Relaxed structures from a DFT study of these cases:
- a 2-atom Mg cluster on bare Si(100), with buckled dimers (p(2×2))
- a single Mg adatom on bare Si(100), with buckled dimers (p(2×2))
- a 3-atom Mg cluster on bare Si(100), with buckled dimers (p(2×2))
- a 4-atom Mg cluster on bare Si(100), with buckled dimers (p(2×2))
- a 5-atom Mg cluster on bare Si(100), with buckled dimers (p(2×2))
- a 6-atom Mg cluster on bare Si(100), with buckled dimers (p(2×2))

They can include metastable forms and reference structures, such as a clean host or a free molecule. Learned potentials proposed many of the starting structures, and made any amorphous part.

A slab (H16Mg4Si56), relaxed in PBEsol with the first 32 atoms held:
76
Lattice="10.8715 0 0 0 10.8715 0 0 0 27.7" pbc="T T F"
H 0.814 0.798 2.007
H 6.227 0.815 2
H 1.92 1.904 2.007
H 7.338 1.927 2
H 3.515 3.532 2.007
H 8.969 3.509 2
H 4.622 4.638 2.007
H 10.08 4.621 2
H 6.25 6.233 2.007
H 0.791 6.251 2
H 7.356 7.34 2.007
H 1.903 7.362 2
H 3.533 8.945 2
H 8.951 8.968 2.007
H 4.644 10.056 2
H 10.057 10.074 2.007
Si 0 0 2.928
Si 5.436 0 2.928
Si 2.718 2.718 2.928
Si 8.154 2.718 2.928
Si 0 5.436 2.928
Si 5.436 5.436 2.928
Si 2.718 8.154 2.928
Si 8.154 8.154 2.928
Si 4.077 1.359 4.287
Si 9.513 1.359 4.287
Si 1.359 4.077 4.287
Si 6.795 4.077 4.287
Si 4.077 6.795 4.287
Si 9.513 6.795 4.287
Si 1.359 9.513 4.287
Si 6.795 9.513 4.287
Si 8.14 0.039 5.646
Si 5.479 2.695 5.645
Si 10.831 2.747 5.635
Si 8.164 5.411 5.641
Si 2.701 5.462 5.64
Si 0.028 8.138 5.645
Si 5.4 8.171 5.633
Si 2.732 10.842 5.634
Si 1.33 1.345 6.889
Si 4.101 4.091 6.904
Si 6.75 6.764 6.913
Si 9.525 9.532 6.922
Si 6.853 1.402 7.101
Si 9.502 4.081 7.081
Si 1.348 6.783 7.078
Si 4.06 9.494 7.063
Si 2.715 2.711 8.132
Si 8.143 8.138 8.157
Si 0.005 0.011 8.288
Si 5.437 5.4 8.297
Si 5.451 0.007 8.383
Si 10.843 5.432 8.475
Si 2.725 8.111 8.479
Si 8.193 2.774 8.57
Si 4.048 1.472 9.564
Si 1.468 3.979 9.629
Si 6.802 9.391 9.62
Si 9.344 6.858 9.678
Si 1.265 9.514 9.721
Si 6.774 4.236 9.846
Si 4.143 6.694 9.759
Si 9.705 1.389 9.852
Si 8.848 10.177 10.408
Si 2.354 0.422 10.846
Si 5.022 3.109 10.967
Si 3.246 4.827 10.957
Si 5.848 7.743 11.025
Si 10.393 8.556 11.003
Si 0.7 2.259 11.118
Si 7.618 6.041 11.167
Mg 4.247 9.685 11.776
Mg 1.042 4.623 12.48
Mg 3.178 2.372 12.566
Mg 9.751 6.469 12.611

A slab (H16Mg4Si56), relaxed in rev-vdW-DF2 with the first 32 atoms held:
76
Lattice="10.8715 0 0 0 10.8715 0 0 0 27.7" pbc="T T F"
H 0.814 0.798 2.007
H 6.227 0.815 2
H 1.92 1.904 2.007
H 7.338 1.927 2
H 3.515 3.532 2.007
H 8.969 3.509 2
H 4.622 4.638 2.007
H 10.08 4.621 2
H 6.25 6.233 2.007
H 0.791 6.251 2
H 7.356 7.34 2.007
H 1.903 7.362 2
H 3.533 8.945 2
H 8.951 8.968 2.007
H 4.644 10.056 2
H 10.057 10.074 2.007
Si 0 0 2.928
Si 5.436 0 2.928
Si 2.718 2.718 2.928
Si 8.154 2.718 2.928
Si 0 5.436 2.928
Si 5.436 5.436 2.928
Si 2.718 8.154 2.928
Si 8.154 8.154 2.928
Si 4.077 1.359 4.287
Si 9.513 1.359 4.287
Si 1.359 4.077 4.287
Si 6.795 4.077 4.287
Si 4.077 6.795 4.287
Si 9.513 6.795 4.287
Si 1.359 9.513 4.287
Si 6.795 9.513 4.287
Si 5.402 8.168 5.646
Si 2.73 10.844 5.648
Si 8.144 0.036 5.658
Si 5.477 2.699 5.658
Si 10.834 2.746 5.65
Si 8.164 5.411 5.656
Si 2.703 5.458 5.656
Si 0.026 8.139 5.659
Si 1.333 1.349 6.92
Si 4.101 4.088 6.937
Si 6.754 6.767 6.939
Si 9.522 9.529 6.952
Si 6.852 1.399 7.118
Si 9.506 4.083 7.107
Si 1.346 6.781 7.1
Si 4.061 9.494 7.085
Si 2.718 2.709 8.185
Si 8.141 8.137 8.204
Si 0.008 0.011 8.322
Si 5.438 5.406 8.334
Si 5.455 0.007 8.416
Si 10.847 5.432 8.518
Si 2.718 8.112 8.511
Si 8.192 2.773 8.602
Si 4.052 1.458 9.621
Si 1.47 3.977 9.692
Si 9.342 6.857 9.737
Si 6.8 9.397 9.675
Si 4.136 6.698 9.803
Si 1.268 9.521 9.773
Si 9.701 1.387 9.901
Si 6.773 4.231 9.894
Si 8.823 10.197 10.534
Si 2.381 0.401 10.933
Si 5.027 3.098 11.032
Si 3.236 4.842 11.036
Si 5.832 7.753 11.087
Si 10.391 8.564 11.068
Si 0.691 2.26 11.195
Si 7.621 6.029 11.245
Mg 4.219 9.641 11.974
Mg 1.038 4.624 12.584
Mg 3.193 2.374 12.664
Mg 9.756 6.473 12.71

A slab (H16Mg4Si56), relaxed in PBEsol with the first 32 atoms held:
76
Lattice="10.8715 0 0 0 10.8715 0 0 0 27.7" pbc="T T F"
H 0.814 0.798 2.007
H 6.227 0.815 2
H 1.92 1.904 2.007
H 7.338 1.927 2
H 3.515 3.532 2.007
H 8.969 3.509 2
H 4.622 4.638 2.007
H 10.08 4.621 2
H 6.25 6.233 2.007
H 0.791 6.251 2
H 7.356 7.34 2.007
H 1.903 7.362 2
H 3.533 8.945 2
H 8.951 8.968 2.007
H 4.644 10.056 2
H 10.057 10.074 2.007
Si 0 0 2.928
Si 5.436 0 2.928
Si 2.718 2.718 2.928
Si 8.154 2.718 2.928
Si 0 5.436 2.928
Si 5.436 5.436 2.928
Si 2.718 8.154 2.928
Si 8.154 8.154 2.928
Si 4.077 1.359 4.287
Si 9.513 1.359 4.287
Si 1.359 4.077 4.287
Si 6.795 4.077 4.287
Si 4.077 6.795 4.287
Si 9.513 6.795 4.287
Si 1.359 9.513 4.287
Si 6.795 9.513 4.287
Si 8.137 0.017 5.639
Si 5.458 2.693 5.641
Si 10.857 2.733 5.636
Si 8.174 5.416 5.637
Si 2.701 5.452 5.639
Si 0.025 8.132 5.641
Si 5.388 8.202 5.633
Si 2.742 10.848 5.643
Si 1.362 1.357 6.919
Si 4.067 4.062 6.92
Si 6.777 6.813 6.875
Si 9.528 9.523 6.92
Si 6.755 1.308 7.07
Si 9.52 4.07 7.061
Si 1.411 6.835 7.07
Si 4.065 9.525 7.103
Si 5.423 5.463 8.189
Si 8.127 8.167 8.189
Si 2.764 2.664 8.25
Si 0.055 10.826 8.25
Si 8.138 2.673 8.424
Si 0.046 5.452 8.424
Si 5.404 0 8.535
Si 2.718 8.186 8.535
Si 6.695 4.168 9.647
Si 9.421 6.895 9.647
Si 9.654 1.295 9.726
Si 1.423 3.936 9.726
Si 3.927 1.371 9.826
Si 4.272 6.831 9.75
Si 6.759 9.317 9.75
Si 1.347 9.662 9.826
Mg 9.507 4.082 10.468
Si 3.46 4.779 10.455
Si 8.81 10.13 10.455
Si 5.022 3.134 11.015
Si 7.631 5.958 11.003
Si 10.455 8.568 11.015
Si 0.577 2.141 11.098
Si 2.326 0.392 11.311
Si 5.901 7.689 11.268
Mg 7.21 3.522 12.553
Mg 10.066 6.38 12.554
Mg 10.204 3.386 13.183

A slab (H16Mg4Si56), relaxed in rev-vdW-DF2 with the first 32 atoms held:
76
Lattice="10.8715 0 0 0 10.8715 0 0 0 27.7" pbc="T T F"
H 0.814 0.798 2.007
H 6.227 0.815 2
H 1.92 1.904 2.007
H 7.338 1.927 2
H 3.515 3.532 2.007
H 8.969 3.509 2
H 4.622 4.638 2.007
H 10.08 4.621 2
H 6.25 6.233 2.007
H 0.791 6.251 2
H 7.356 7.34 2.007
H 1.903 7.362 2
H 3.533 8.945 2
H 8.951 8.968 2.007
H 4.644 10.056 2
H 10.057 10.074 2.007
Si 0 0 2.928
Si 5.436 0 2.928
Si 2.718 2.718 2.928
Si 8.154 2.718 2.928
Si 0 5.436 2.928
Si 5.436 5.436 2.928
Si 2.718 8.154 2.928
Si 8.154 8.154 2.928
Si 4.077 1.359 4.287
Si 9.513 1.359 4.287
Si 1.359 4.077 4.287
Si 6.795 4.077 4.287
Si 4.077 6.795 4.287
Si 9.513 6.795 4.287
Si 1.359 9.513 4.287
Si 6.795 9.513 4.287
Si 10.855 2.734 5.647
Si 8.17 5.42 5.65
Si 5.39 8.2 5.646
Si 8.138 0.016 5.655
Si 5.458 2.694 5.657
Si 2.702 5.452 5.654
Si 0.025 8.132 5.657
Si 2.743 10.847 5.656
Si 1.362 1.357 6.936
Si 4.07 4.065 6.948
Si 6.775 6.815 6.905
Si 9.525 9.521 6.949
Si 6.758 1.309 7.098
Si 9.518 4.071 7.083
Si 1.409 6.832 7.098
Si 4.068 9.521 7.128
Si 5.429 5.46 8.234
Si 8.13 8.161 8.234
Si 2.766 2.656 8.279
Si 0.063 10.825 8.278
Si 8.137 2.679 8.463
Si 0.039 5.453 8.463
Si 2.724 8.18 8.575
Si 5.409 10.866 8.575
Si 6.703 4.177 9.705
Si 9.414 6.887 9.705
Si 9.658 1.291 9.757
Si 1.427 3.932 9.757
Si 4.272 6.821 9.817
Si 6.768 9.318 9.817
Si 3.927 1.367 9.875
Si 1.351 9.664 9.874
Mg 9.514 4.074 10.586
Si 3.428 4.794 10.589
Si 8.796 10.162 10.588
Si 5.025 3.13 11.076
Si 7.674 5.916 11.111
Si 10.46 8.565 11.075
Si 0.542 2.176 11.169
Si 2.334 0.384 11.398
Si 5.896 7.693 11.367
Mg 7.183 3.352 12.714
Mg 10.231 6.41 12.718
Mg 10.179 3.416 13.364

A slab (H16Mg5Si56), relaxed in r2SCAN+rVV10 with the first 32 atoms held:
77
Lattice="10.8715 0 0 0 10.8715 0 0 0 27.7" pbc="T T F"
H 0.814 0.798 2.007
H 6.227 0.815 2
H 1.92 1.904 2.007
H 7.338 1.927 2
H 3.515 3.532 2.007
H 8.969 3.509 2
H 4.622 4.638 2.007
H 10.08 4.621 2
H 6.25 6.233 2.007
H 0.791 6.251 2
H 7.356 7.34 2.007
H 1.903 7.362 2
H 3.533 8.945 2
H 8.951 8.968 2.007
H 4.644 10.056 2
H 10.057 10.074 2.007
Si 0 0 2.928
Si 5.436 0 2.928
Si 2.718 2.718 2.928
Si 8.154 2.718 2.928
Si 0 5.436 2.928
Si 5.436 5.436 2.928
Si 2.718 8.154 2.928
Si 8.154 8.154 2.928
Si 4.077 1.359 4.287
Si 9.513 1.359 4.287
Si 1.359 4.077 4.287
Si 6.795 4.077 4.287
Si 4.077 6.795 4.287
Si 9.513 6.795 4.287
Si 1.359 9.513 4.287
Si 6.795 9.513 4.287
Si 5.455 2.688 5.643
Si 2.684 5.447 5.644
Si 8.179 5.421 5.643
Si 0.025 8.117 5.634
Si 5.421 8.192 5.644
Si 2.751 10.851 5.635
Si 8.129 0.02 5.652
Si 10.848 2.748 5.652
Si 1.387 1.368 6.907
Si 4.058 4.057 6.915
Si 6.812 6.818 6.915
Si 9.508 9.481 6.907
Si 6.797 1.372 7.097
Si 9.496 4.079 7.097
Si 1.33 6.767 7.087
Si 4.101 9.546 7.087
Si 5.418 5.454 8.158
Si 0.003 10.869 8.156
Si 2.712 2.705 8.276
Si 8.167 8.16 8.276
Si 2.736 8.136 8.413
Si 5.459 0.029 8.531
Si 8.121 2.751 8.511
Si 10.843 5.413 8.531
Si 9.619 1.253 9.641
Si 4.162 6.71 9.645
Si 1.296 9.576 9.615
Si 6.636 4.237 9.699
Si 4.065 1.518 9.808
Si 1.433 3.978 9.763
Si 9.354 6.808 9.809
Si 6.893 9.439 9.764
Si 2.22 0.492 10.897
Si 10.379 8.654 10.896
Si 0.461 2.194 11.029
Si 3.149 5.036 10.997
Si 5.837 7.721 10.998
Si 8.676 10.412 11.029
Si 4.915 3.318 11.127
Si 7.556 5.955 11.128
Mg 1.661 6.991 11.908
Mg 3.882 9.212 11.906
Mg 9.206 1.666 12.532
Mg 7.043 3.827 12.6
Mg 1.017 9.855 12.659

A slab (H16Mg5Si56), relaxed in r2SCAN+rVV10 with the first 32 atoms held:
77
Lattice="10.8715 0 0 0 10.8715 0 0 0 27.7" pbc="T T F"
H 0.814 0.798 2.007
H 6.227 0.815 2
H 1.92 1.904 2.007
H 7.338 1.927 2
H 3.515 3.532 2.007
H 8.969 3.509 2
H 4.622 4.638 2.007
H 10.08 4.621 2
H 6.25 6.233 2.007
H 0.791 6.251 2
H 7.356 7.34 2.007
H 1.903 7.362 2
H 3.533 8.945 2
H 8.951 8.968 2.007
H 4.644 10.056 2
H 10.057 10.074 2.007
Si 0 0 2.928
Si 5.436 0 2.928
Si 2.718 2.718 2.928
Si 8.154 2.718 2.928
Si 0 5.436 2.928
Si 5.436 5.436 2.928
Si 2.718 8.154 2.928
Si 8.154 8.154 2.928
Si 4.077 1.359 4.287
Si 9.513 1.359 4.287
Si 1.359 4.077 4.287
Si 6.795 4.077 4.287
Si 4.077 6.795 4.287
Si 9.513 6.795 4.287
Si 1.359 9.513 4.287
Si 6.795 9.513 4.287
Si 8.119 0.021 5.649
Si 5.464 2.677 5.649
Si 10.847 2.752 5.633
Si 8.173 5.43 5.637
Si 0.026 8.129 5.649
Si 5.413 8.184 5.637
Si 2.727 10.864 5.639
Si 2.711 5.438 5.653
Si 1.359 1.388 6.915
Si 4.078 4.038 6.935
Si 6.787 6.803 6.914
Si 9.503 9.51 6.914
Si 6.773 1.33 7.114
Si 9.496 4.075 7.063
Si 1.384 6.795 7.084
Si 4.09 9.543 7.063
Si 10.855 0.019 8.197
Si 5.458 5.397 8.202
Si 8.16 8.153 8.246
Si 2.732 2.69 8.281
Si 8.135 2.729 8.457
Si 0.015 5.413 8.47
Si 2.772 8.18 8.476
Si 5.38 10.862 8.551
Si 9.67 1.426 9.692
Si 6.759 4.178 9.71
Si 4.267 6.697 9.714
Si 9.406 6.854 9.746
Si 1.286 9.675 9.695
Si 1.471 3.966 9.776
Si 6.777 9.348 9.775
Si 3.907 1.377 9.853
Si 8.771 10.305 10.444
Mg 1.345 6.807 10.558
Si 4.95 3.223 10.873
Si 10.344 8.7 11.033
Si 3.287 4.939 11.104
Si 7.799 5.768 11.112
Si 6.069 7.525 11.133
Si 2.115 0.501 11.197
Si 0.411 2.336 11.166
Mg 9.979 4.578 12.183
Mg 3.971 7.326 12.606
Mg 1.604 9.17 12.618
Mg 1.568 5.801 13.257

A slab (H16Mg5Si56), relaxed in PBEsol with the first 32 atoms held:
77
Lattice="10.8715 0 0 0 10.8715 0 0 0 27.7" pbc="T T F"
H 0.814 0.798 2.007
H 6.227 0.815 2
H 1.92 1.904 2.007
H 7.338 1.927 2
H 3.515 3.532 2.007
H 8.969 3.509 2
H 4.622 4.638 2.007
H 10.08 4.621 2
H 6.25 6.233 2.007
H 0.791 6.251 2
H 7.356 7.34 2.007
H 1.903 7.362 2
H 3.533 8.945 2
H 8.951 8.968 2.007
H 4.644 10.056 2
H 10.057 10.074 2.007
Si 0 0 2.928
Si 5.436 0 2.928
Si 2.718 2.718 2.928
Si 8.154 2.718 2.928
Si 0 5.436 2.928
Si 5.436 5.436 2.928
Si 2.718 8.154 2.928
Si 8.154 8.154 2.928
Si 4.077 1.359 4.287
Si 9.513 1.359 4.287
Si 1.359 4.077 4.287
Si 6.795 4.077 4.287
Si 4.077 6.795 4.287
Si 9.513 6.795 4.287
Si 1.359 9.513 4.287
Si 6.795 9.513 4.287
Si 8.126 0.021 5.649
Si 5.457 2.685 5.639
Si 10.847 2.751 5.649
Si 2.683 5.449 5.642
Si 8.182 5.42 5.639
Si 0.027 8.116 5.63
Si 5.419 8.194 5.641
Si 2.752 10.85 5.63
Si 1.391 1.372 6.897
Si 4.054 4.05 6.904
Si 6.818 6.822 6.904
Si 9.504 9.478 6.897
Si 6.794 1.37 7.093
Si 9.498 4.082 7.093
Si 1.329 6.768 7.082
Si 4.1 9.547 7.082
Si -0.001 0.002 8.132
Si 5.418 5.455 8.129
Si 2.712 2.703 8.274
Si 8.169 8.16 8.273
Si 2.738 8.134 8.409
Si 5.451 0.027 8.523
Si 8.112 2.76 8.498
Si 10.846 5.421 8.524
Si 9.61 1.264 9.606
Si 4.17 6.703 9.625
Si 1.29 9.582 9.592
Si 1.438 3.993 9.748
Si 6.632 4.239 9.674
Si 6.878 9.434 9.748
Si 4.07 1.52 9.802
Si 9.353 6.802 9.802
Si 2.186 0.521 10.848
Si 10.346 8.69 10.844
Si 0.457 2.201 10.976
Si 3.169 5.031 10.979
Si 5.844 7.703 10.978
Si 8.669 10.419 10.974
Si 4.922 3.328 11.105
Si 7.546 5.948 11.105
Mg 1.654 7.039 11.735
Mg 3.827 9.202 11.745
Mg 9.224 1.65 12.521
Mg 7.088 3.783 12.567
Mg 0.991 9.88 12.629

A slab (H16Mg5Si56), relaxed in rev-vdW-DF2 with the first 32 atoms held:
77
Lattice="10.8715 0 0 0 10.8715 0 0 0 27.7" pbc="T T F"
H 0.814 0.798 2.007
H 6.227 0.815 2
H 1.92 1.904 2.007
H 7.338 1.927 2
H 3.515 3.532 2.007
H 8.969 3.509 2
H 4.622 4.638 2.007
H 10.08 4.621 2
H 6.25 6.233 2.007
H 0.791 6.251 2
H 7.356 7.34 2.007
H 1.903 7.362 2
H 3.533 8.945 2
H 8.951 8.968 2.007
H 4.644 10.056 2
H 10.057 10.074 2.007
Si 0 0 2.928
Si 5.436 0 2.928
Si 2.718 2.718 2.928
Si 8.154 2.718 2.928
Si 0 5.436 2.928
Si 5.436 5.436 2.928
Si 2.718 8.154 2.928
Si 8.154 8.154 2.928
Si 4.077 1.359 4.287
Si 9.513 1.359 4.287
Si 1.359 4.077 4.287
Si 6.795 4.077 4.287
Si 4.077 6.795 4.287
Si 9.513 6.795 4.287
Si 1.359 9.513 4.287
Si 6.795 9.513 4.287
Si 5.453 2.69 5.65
Si 0.024 8.119 5.642
Si 2.749 10.852 5.642
Si 8.126 0.021 5.661
Si 10.847 2.75 5.661
Si 2.682 5.449 5.654
Si 8.178 5.423 5.65
Si 5.419 8.194 5.654
Si 1.387 1.37 6.922
Si 4.055 4.056 6.931
Si 6.813 6.82 6.932
Si 9.506 9.482 6.922
Si 6.792 1.375 7.11
Si 9.494 4.084 7.11
Si 1.327 6.772 7.101
Si 4.097 9.548 7.101
Si 10.87 0.003 8.176
Si 5.418 5.455 8.177
Si 2.71 2.704 8.303
Si 8.168 8.163 8.304
Si 2.73 8.141 8.436
Si 8.116 2.757 8.527
Si 5.449 0.035 8.551
Si 10.838 5.423 8.551
Si 1.292 9.582 9.643
Si 9.608 1.263 9.662
Si 6.638 4.237 9.727
Si 4.157 6.714 9.666
Si 4.061 1.517 9.849
Si 1.42 3.985 9.784
Si 9.354 6.811 9.85
Si 6.887 9.454 9.783
Si 2.197 0.501 10.936
Si 10.367 8.681 10.931
Si 3.145 5.036 11.014
Si 5.838 7.726 11.008
Si 0.443 2.207 11.053
Si 8.659 10.434 11.06
Si 4.917 3.327 11.161
Si 7.549 5.953 11.168
Mg 1.661 6.99 11.995
Mg 3.876 9.187 12.004
Mg 9.194 1.687 12.609
Mg 7.051 3.814 12.683
Mg 1.013 9.857 12.739

A slab (H16Mg5Si56), relaxed in PBEsol with the first 32 atoms held:
77
Lattice="10.8715 0 0 0 10.8715 0 0 0 27.7" pbc="T T F"
H 0.814 0.798 2.007
H 6.227 0.815 2
H 1.92 1.904 2.007
H 7.338 1.927 2
H 3.515 3.532 2.007
H 8.969 3.509 2
H 4.622 4.638 2.007
H 10.08 4.621 2
H 6.25 6.233 2.007
H 0.791 6.251 2
H 7.356 7.34 2.007
H 1.903 7.362 2
H 3.533 8.945 2
H 8.951 8.968 2.007
H 4.644 10.056 2
H 10.057 10.074 2.007
Si 0 0 2.928
Si 5.436 0 2.928
Si 2.718 2.718 2.928
Si 8.154 2.718 2.928
Si 0 5.436 2.928
Si 5.436 5.436 2.928
Si 2.718 8.154 2.928
Si 8.154 8.154 2.928
Si 4.077 1.359 4.287
Si 9.513 1.359 4.287
Si 1.359 4.077 4.287
Si 6.795 4.077 4.287
Si 4.077 6.795 4.287
Si 9.513 6.795 4.287
Si 1.359 9.513 4.287
Si 6.795 9.513 4.287
Si 8.122 0.025 5.639
Si 10.847 2.752 5.631
Si 2.706 5.44 5.628
Si 8.172 5.423 5.638
Si 0.017 8.141 5.646
Si 5.412 8.182 5.637
Si 2.736 10.853 5.643
Si 5.474 2.672 5.652
Si 1.369 1.392 6.909
Si 4.071 4.049 6.909
Si 6.785 6.798 6.917
Si 9.498 9.528 6.926
Si 1.374 6.785 7.04
Si 6.801 1.324 7.115
Si 9.501 4.073 7.061
Si 4.087 9.519 7.075
Si 10.86 0.05 8.207
Si 5.468 5.365 8.196
Si 8.151 8.158 8.248
Si 2.774 2.667 8.261
Si 0.023 5.429 8.43
Si 2.741 8.119 8.441
Si 8.148 2.738 8.473
Si 5.404 10.858 8.527
Si 1.313 9.622 9.607
Si 9.663 1.415 9.747
Si 1.457 3.984 9.694
Si 6.668 4.085 9.715
Si 4.255 6.713 9.671
Si 9.425 6.835 9.703
Si 4.053 1.466 9.813
Si 6.756 9.331 9.783
Si 8.811 10.223 10.388
Si 3.477 4.743 10.848
Si 10.42 8.661 10.948
Si 2.253 0.454 10.993
Si 7.681 5.804 10.972
Si 0.593 2.214 11.073
Mg 1.259 6.556 11.115
Si 5.999 7.526 11.136
Si 5.148 3.047 11.226
Mg 9.772 4.847 12.1
Mg 3.828 7.08 12.503
Mg 1.76 9.248 12.466
Mg 1.626 4.088 12.631

A slab (H16Mg5Si56), relaxed in rev-vdW-DF2 with the first 32 atoms held:
77
Lattice="10.8715 0 0 0 10.8715 0 0 0 27.7" pbc="T T F"
H 0.814 0.798 2.007
H 6.227 0.815 2
H 1.92 1.904 2.007
H 7.338 1.927 2
H 3.515 3.532 2.007
H 8.969 3.509 2
H 4.622 4.638 2.007
H 10.08 4.621 2
H 6.25 6.233 2.007
H 0.791 6.251 2
H 7.356 7.34 2.007
H 1.903 7.362 2
H 3.533 8.945 2
H 8.951 8.968 2.007
H 4.644 10.056 2
H 10.057 10.074 2.007
Si 0 0 2.928
Si 5.436 0 2.928
Si 2.718 2.718 2.928
Si 8.154 2.718 2.928
Si 0 5.436 2.928
Si 5.436 5.436 2.928
Si 2.718 8.154 2.928
Si 8.154 8.154 2.928
Si 4.077 1.359 4.287
Si 9.513 1.359 4.287
Si 1.359 4.077 4.287
Si 6.795 4.077 4.287
Si 4.077 6.795 4.287
Si 9.513 6.795 4.287
Si 1.359 9.513 4.287
Si 6.795 9.513 4.287
Si 2.717 5.437 5.646
Si 8.122 0.032 5.653
Si 5.476 2.677 5.658
Si 10.848 2.743 5.652
Si 8.168 5.428 5.654
Si 0.015 8.139 5.653
Si 5.411 8.178 5.652
Si 2.727 10.857 5.655
Si 4.098 4.057 6.94
Si 9.498 9.528 6.939
Si 1.364 1.381 6.954
Si 6.773 6.792 6.954
Si 6.806 1.349 7.134
Si 9.496 4.072 7.086
Si 1.372 6.784 7.057
Si 4.085 9.53 7.088
Si 10.843 0.024 8.268
Si 2.787 2.677 8.282
Si 5.478 5.368 8.281
Si 8.13 8.183 8.269
Si 5.394 0.017 8.537
Si 8.138 2.761 8.533
Si 0.031 5.419 8.461
Si 2.738 8.122 8.463
Si 1.474 3.957 9.732
Si 4.2 6.678 9.734
Si 9.409 6.836 9.697
Si 1.322 9.62 9.696
Si 9.658 1.431 9.803
Si 6.724 9.367 9.805
Si 4.055 1.475 9.853
Si 6.682 4.102 9.851
Si 8.768 10.258 10.463
Mg 1.449 6.703 10.922
Si 10.373 8.657 11.043
Si 2.265 0.473 11.07
Si 0.585 2.213 11.141
Si 3.396 4.756 11.08
Si 7.686 5.886 11.071
Si 5.947 7.567 11.144
Si 5.122 3.038 11.318
Mg 9.755 6.266 12.586
Mg 3.859 7.077 12.649
Mg 1.878 9.275 12.59
Mg 1.087 4.293 12.652

A slab (H16Mg6Si56), relaxed in r2SCAN+rVV10 with the first 32 atoms held:
78
Lattice="10.8715 0 0 0 10.8715 0 0 0 27.7" pbc="T T F"
H 0.814 0.798 2.007
H 6.227 0.815 2
H 1.92 1.904 2.007
H 7.338 1.927 2
H 3.515 3.532 2.007
H 8.969 3.509 2
H 4.622 4.638 2.007
H 10.08 4.621 2
H 6.25 6.233 2.007
H 0.791 6.251 2
H 7.356 7.34 2.007
H 1.903 7.362 2
H 3.533 8.945 2
H 8.951 8.968 2.007
H 4.644 10.056 2
H 10.057 10.074 2.007
Si 0 0 2.928
Si 5.436 0 2.928
Si 2.718 2.718 2.928
Si 8.154 2.718 2.928
Si 0 5.436 2.928
Si 5.436 5.436 2.928
Si 2.718 8.154 2.928
Si 8.154 8.154 2.928
Si 4.077 1.359 4.287
Si 9.513 1.359 4.287
Si 1.359 4.077 4.287
Si 6.795 4.077 4.287
Si 4.077 6.795 4.287
Si 9.513 6.795 4.287
Si 1.359 9.513 4.287
Si 6.795 9.513 4.287
Si 8.136 0.007 5.645
Si 5.447 2.696 5.644
Si 10.865 2.736 5.637
Si 8.168 5.434 5.637
Si 2.69 5.451 5.642
Si 0.019 8.121 5.642
Si 5.417 8.186 5.651
Si 2.745 10.857 5.651
Si 1.376 1.372 6.932
Si 4.055 4.062 6.925
Si 6.804 6.815 6.932
Si 9.501 9.487 6.926
Si 9.534 4.102 7.035
Si 6.804 1.365 7.066
Si 1.336 6.769 7.076
Si 4.073 9.512 7.098
Si 5.423 5.44 8.186
Si 0.004 10.858 8.186
Si 2.705 2.732 8.292
Si 8.167 8.141 8.292
Si 8.184 2.748 8.434
Si 2.697 8.133 8.448
Si 5.462 0.025 8.51
Si 10.841 5.405 8.516
Si 9.637 1.262 9.698
Si 6.698 4.201 9.697
Si 4.151 6.711 9.655
Si 1.275 9.587 9.655
Si 3.983 1.465 9.805
Si 1.405 3.975 9.834
Si 9.411 6.841 9.833
Si 6.901 9.419 9.805
Mg 6.835 1.4 10.704
Si 2.331 0.314 11.059
Si 0.56 2.081 11.147
Si 4.875 3.335 11.132
Si 3.109 5.108 11.054
Si 7.518 5.996 11.148
Si 5.75 7.766 11.058
Si 10.543 8.545 11.054
Si 8.77 10.311 11.133
Mg 9.859 4.423 11.605
Mg 3.629 9.064 11.988
Mg 1.073 6.509 12.115
Mg 9.249 1.59 12.556
Mg 7.026 3.813 12.556

A slab (H16Mg6Si56), relaxed in r2SCAN+rVV10 with the first 32 atoms held:
78
Lattice="10.8715 0 0 0 10.8715 0 0 0 27.7" pbc="T T F"
H 0.814 0.798 2.007
H 6.227 0.815 2
H 1.92 1.904 2.007
H 7.338 1.927 2
H 3.515 3.532 2.007
H 8.969 3.509 2
H 4.622 4.638 2.007
H 10.08 4.621 2
H 6.25 6.233 2.007
H 0.791 6.251 2
H 7.356 7.34 2.007
H 1.903 7.362 2
H 3.533 8.945 2
H 8.951 8.968 2.007
H 4.644 10.056 2
H 10.057 10.074 2.007
Si 0 0 2.928
Si 5.436 0 2.928
Si 2.718 2.718 2.928
Si 8.154 2.718 2.928
Si 0 5.436 2.928
Si 5.436 5.436 2.928
Si 2.718 8.154 2.928
Si 8.154 8.154 2.928
Si 4.077 1.359 4.287
Si 9.513 1.359 4.287
Si 1.359 4.077 4.287
Si 6.795 4.077 4.287
Si 4.077 6.795 4.287
Si 9.513 6.795 4.287
Si 1.359 9.513 4.287
Si 6.795 9.513 4.287
Si 8.141 0.018 5.638
Si 5.455 2.704 5.638
Si 8.166 5.42 5.639
Si 2.702 5.452 5.645
Si 0.022 8.14 5.639
Si 10.87 2.722 5.657
Si 5.39 8.19 5.657
Si 2.743 10.838 5.656
Si 4.083 4.079 6.93
Si 6.776 6.795 6.906
Si 9.523 9.519 6.921
Si 1.37 1.331 6.954
Si 6.768 1.335 7.049
Si 9.527 4.088 7.06
Si 1.397 6.838 7.063
Si 4.044 9.504 7.133
Si 2.75 2.691 8.246
Si 5.39 5.49 8.243
Si 8.103 8.19 8.19
Si 0.015 10.843 8.283
Si 8.148 2.702 8.426
Si 0.034 5.483 8.447
Si 5.444 10.87 8.493
Si 2.69 8.129 8.582
Si 9.582 1.252 9.746
Si 1.519 4.024 9.712
Si 6.696 4.18 9.675
Si 9.434 6.992 9.684
Si 6.833 9.408 9.712
Si 4.05 1.443 9.762
Si 4.205 6.759 9.82
Si 1.196 9.522 9.851
Mg 9.461 4.151 10.477
Si 2.219 0.492 10.9
Si 7.471 6.191 10.901
Si 8.534 10.411 11.032
Si 0.542 2.205 11.058
Si 5.038 3.187 11.087
Si 3.29 4.949 11.108
Si 5.776 7.889 11.208
Si 10.276 8.651 11.223
Mg 7.081 1.443 12.045
Mg 1.188 4.572 12.53
Mg 7.119 4.267 12.638
Mg 9.679 6.394 12.563
Mg 9.703 2.924 13.127
